Simulation summary

| Crystal | Symmetry | Functional | Remark | Energy of mixing from Pb2GeTe3 and Pb2GeSe3 in the Immm structure [meV/atom] |
|---|---|---|---|---|
| Pb2GeTe2Se | C2/c | LDA | doubtful: it includes the strain energy of another functional's geometry | 6.484 |